Computed values

InB$_{7}$P$_{8}$ (space group Pmm2), 1.5 GPa / GFN1-xTB (tight binding) (remark: doubtful: it relaxed to a cell whose proportions differ from the given one's by over 8%) / DOS near E$_{F}$ (about ±0.4 eV) 0.103 states/eV per atom
ordered Ga$_{0.5}$Al$_{0.5}$P (space group Pmc2$_{1}$), +2.4% strain along [001], no Poisson relaxation / PBEsol / lowest ω$_{opt}$(Γ) (< 0 if imaginary) 76.90 1/cm / average high-frequency dielectric constant 9.519 / mean long-wavelength refractive index 3.085
TaVS$_{5}$ (space group Pm) / PBE / DOS near E$_{F}$ (about ±0.2 eV) 0.622 states/eV per atom / electron spin polarization in an energy window around E$_{F}$ 26.20 % / maximum spin magnetic moment on a single atom 0.315 Bohr magnetons
In$_{4}$Ga$_{4}$P$_{5}$As$_{3}$ (space group P1) / r2SCAN / calculated smallest valence-to-conduction band gap at the same k-point 0.734 eV
ordered Ga$_{0.5}$Al$_{0.5}$Sb (space group P3m1) / PBE / elastic stiffness constant C$_{44}$ 21.16 GPa
shandite-type Ni$_{3}$Sn$_{2}$S$_{2}$ / LDA / DOS near E$_{F}$ (about ±0.2 eV) 0.488 states/eV per atom
LiCaCrF6 (space group P-31c), spins alternating (0001) planes / PBEsol / cell volume per atom 12.1 Å^3/atom
ordered Al$_{1.5}$Ga$_{0.5}$S$_{3}$ (space group R3), uniaxial strain ε = +2.25% along [0001] / PBE / mean transverse normal strain -0.455 %
Mg2PBr (space group R3m), -3% biaxial strain in the (11-20) plane / GW (G0W0@PBE) / calculated smallest valence-to-conduction band gap at the same k-point 1.187 eV
ordered Hf$_{0.5}$Zr$_{0.5}$O$_{2}$ (space group P$\bar{4}$m2) / PBE / cell volume per atom 11.4 Å^3/atom
In$_{2}$Ga$_{2}$SbAs$_{3}$ (space group Pm) / SCAN (remark: doubtful: it includes the strain energy of another functional's geometry) / formation energy from the elements -0.27 eV/atom
titanium orthosilicate (TiSiO$_{4}$) (space group Cmmm), (001) biaxial strain, ε = +3% / LDA / calculated smallest valence-to-conduction band gap at the same k-point 1.081 eV
ordered W$_{0.5}$Mo$_{0.5}$S$_{2}$ (space group P$\bar{6}$m2), (0001) biaxial strain, ε = +3% / MS2 / direction-averaged hole mass m$_{h}$ (harmonic mean) 0.583 mₑ
CdHg$_{2}$S$_{3}$ (space group C2) / PBEsol (remark: doubtful) / calculated smallest valence-to-conduction band gap at the same k-point 1.290 eV
Ga$_{4}$AlPAs$_{4}$ (space group Cm), (001) biaxial strain, ε = +1.5% / PBE / calculated smallest valence-to-conduction band gap at the same k-point 0.943 eV
CaLaFe$_{3}$O$_{7}$ (space group Cmm2) / PBE+U / formation energy from the elements -2.41 eV/atom
Ge5Si11 (space group Pm), +1% biaxial strain in the (001) plane / GFN1-xTB (tight binding) (remark: doubtful) / electron band mass 0.39 mₑ
TiW (space group Pm$\bar{3}$m), (001) biaxial strain, ε = +1% / PBEsol / lowest ω$_{opt}$(Γ) (< 0 if imaginary) 240.3 1/cm
AuLiZn$_{2}$ (space group Fm$\bar{3}$m), lattice fixed to that of AuScZn$_{2}$ / PBE / K$_{0}$ 49 GPa
BAlP$_{2}$ (space group P$\bar{4}$m2) / PBEsol / cell length a 3.472 Å / unit-cell edge length c 5.221 Å / density 2.631 g/cm³ / mean nearest-neighbour distance 2.112 Å / shortest bond length from Al to its first coordination sphere 2.315 Å / distance from aluminum to the furthest atom in its first coordination sphere 2.315 Å
Al3GaN4 (space group P3m1), +3% shear strain between [1-100] and [0001] / PBE / direction-averaged hole mass m$_{h}$ (harmonic mean) 0.816 mₑ / E$_{strained}$ − E$_{unstrained}$ 3.182 meV atom⁻¹ / shearing stress 3.114 GPa
HfZrTi$_{2}$O$_{8}$ (space group Imm2), under biaxial strain of +1.6% in the (001) plane, other dimensions fixed / PBEsol (remark: doubtful) / electron band mass 1.31 mₑ
Nb5N6 (space group P63/mcm), +3% biaxial strain in the (0001) plane / MACE-MPA-0 (machine-learned potential) / E$_{strained}$ − E$_{unstrained}$ 32.72 meV atom⁻¹ / mean in-plane stress (negative in compression) 14.89 GPa
LiNiAl$_{2}$ (space group Fm$\bar{3}$m), lattice fixed to that of LiIrAl$_{2}$ / PBE / DOS near E$_{F}$ (about ±0.2 eV) 0.269 states/eV per atom / mean Fermi velocity ⟨v$_{F}$⟩ 9.018 10⁵ m/s / maximum spin magnetic moment on a single atom 0.000 Bohr magnetons
SnMoTeO8 (space group P3m1) / PBE+D3(BJ) / density 4.332 g/cm³ / mean nearest-neighbour distance 1.813 Å / cell length a 5.795 Å / unit-cell edge length c 6.197 Å / Sn-site bond length averaged over the 6 nearest neighbours 2.042 Å
ordered Sn$_{0.25}$Si$_{0.75}$ (space group P3m1) / LDA (remark: without LO-TO splitting) / highest optical phonon frequency at Γ 468 1/cm
Sc$_{2}$Ge$_{2}$Se$_{5}$ (space group P$\bar{3}$m1) / LDA / calculated smallest valence-to-conduction band gap at the same k-point 0.673 eV
NbTiN2 (space group P-6) / PBE / DOS near E$_{F}$ (about ±0.4 eV) 0.411 states/eV per atom
Ca$_{2}$CeWS$_{6}$ (space group P4/mmm) / PBEsol / electron spin polarization in an energy window around E$_{F}$ 11.28 %
ReMoS$_{2}$Se$_{2}$ (space group Pm) / r2SCAN (remark: doubtful: it includes the strain energy of another functional's geometry) / formation energy from the elements -0.55 eV/atom
Na6SiWO8 (space group P2), -0.5% biaxial strain in the (100) plane / LDA / electron band mass 3.18 mₑ
rutile TiO2 (space group P42/mnm) / PBE / elastic stiffness constant C$_{33}$ 473.5 GPa / elastic stiffness constant C$_{44}$ 115.4 GPa / Poisson's ratio (Voigt–Reuss–Hill average) 0.276 / v$_{L}$ (polycrystal) 9.233 km s⁻¹ / v$_{t}$ (polycrystal) 5.134 km s⁻¹ / Debye temperature derived from elastic moduli 773.6 K [observed: C33 479 GPa (rutile, single crystal), C44 124 GPa (rutile, 298 K), Poisson's ratio 0.27 (rutile, isotropic average), longitudinal speed of sound 9.21 km/s (rutile), transverse speed of sound 5.15 km/s (rutile, polycrystal), Debye temperature 760 K (rutile)]